Simulation summary

HSE06 + one-dimensional multiphonon theory run on zinc-blende SiGe (F-43m), vacancy of Si next to interstitial H, an ordered alloy, net spin 1 μB at charge 0 and 2 μB at charge -1 (remark: the spin is unsure; other routes probably dominate; such values missed their lab check badly, and real capture can be far faster) finished: σn(T = 300 K) for direct multiphonon capture of an electron at a defect of charge 0 = 7.5e-22 cm², σn(T = 450 K) for direct multiphonon capture of an electron at a defect of charge 0 = 7.1e-20 cm², electron capture coefficient Cn at 300 K by direct multiphonon capture, initial charge state 0 = 1.5e-14 cm³/s, Ea of the electron capture cross section around 300 K, defect initially in charge state 0 = 0.33 eV
optB88-vdW//rev-vdW-DF2 run on reaction Cu(CH3C(O)CHC(CH2)O)(acac)* → Cu(acac)* + CH3C(O)CHC(CH2)O* on Al/Cu-terminated θ-CuAl2(101), acac: acetylacetonate (remark: the same calculation in rev-vdW-DF2 missed its lab check; the saddle has no imaginary mode on a rigid slab; further bonds break past the saddle) finished: barrier height from the adsorbed reactant to the transition state = 0.00 eV
LAK on r²SCAN geometries run on amorphous GaZnO_x (Ga/Zn = 2/1), Ga atom (bonded to 4 O; 3.14 Å from the defect) at an O vacancy holding two H (charge +2; as one H on metal and a hydroxyl; the missing O was bonded to 2 Ga and 1 Zn; nearest metals Zn at 1.7 Å, Ga at 1.8 Å, Ga at 3.1 Å, Ga at 3.3 Å and Ga at 3.3 Å) (remark: such values missed their lab check; a learned potential made the glass; includes a lasting rearrangement of the glass) finished: C_Q(⁷¹Ga) = 14.2 MHz
PBEsol + Kubo-Greenwood run on IrAl (#221), random distribution of Ti on the Al sublattice, 2.8 defects per 100 lattice sites, i.e. 6% of the Al sublattice, static lattice, directionally averaged (remark: the extrapolation to zero broadening is over 20% unsure; spin-orbit coupling, which is left out, would probably raise it) finished: residual (zero-temperature) resistivity = 44.5 μΩ-cm, concentration-normalised residual resistivity of the defects = 16 μΩ cm per % of sites
optB88-vdW//rev-vdW-DF2 run on dissociation of adsorbed H2O into adsorbed OH and H on (CH3)3CN-precovered Mo(321) (3.0 (CH3)3CN per nm²), A = 1.67 nm² (remark: the same calculation in rev-vdW-DF2 missed its lab check on clean surfaces' barriers; the layer has a lower arrangement that the search missed; counts from the reactant's rearranged layer; the top may be too high, as its layer is in a higher form than the reactant's; the search may have missed a lower arrangement of the layer; any barrier to entering the layer is left out) finished: transition-state energy relative to the gas-phase reactant = -0.38 eV
RPBE on r²SCAN+rVV10 geometries run on shorted ferroelectric capacitor with P4mm PbZr0.5Ti0.5O3(001) meeting the terminal Rh plane of RhAl(001) at both interfaces, 17 cation planes thick, ending in (Zr,Ti)O2, ordered alloy, CsCl-type RhAl strained to fit the film, abrupt single-domain model (remark: the same calculation in HSE06 missed its lab check; the electrode is strained by up to 5.2%; carriers spilled into the film in r2SCAN+rVV10, so barriers and fields reflect a pinned band edge, not the interface) finished: conduction-band offset from the electrode Fermi level (P away from the interface) = 1.19 eV, φBn at the interface where P points from the film into the electrode = -0.17 eV, Φp (P pointing away from the interface) = 1.32 eV, hole barrier height for polarization directed toward the interface = 2.68 eV
BEEF-vdW on rescaled rev-vdW-DF2 geometries run on N adatom on the mixed Al/Rh-terminated RhAl(110) surface, 1.3 × 10¹⁴ N atoms/cm², lowest-energy position (remark: the same calculation in rev-vdW-DF2 missed its lab check on pure metals) finished: N adsorbate formation energy relative to NH3(g) less 3/2 H2(g) (negative means exothermic) = 1.17 eV
r2SCAN meta-GGA run on amorphous In-Ga-Zn-O (In:Ga:Zn = 3:2:1), Ga atom (bonded to 5 O at 1.88 to 2.00 Å), melt-quench model no. 8, without defects (remark: such values missed their lab check; a learned potential made the glass) finished: C_Q(⁷¹Ga) = 8.0 MHz, η (EFG) = 0.59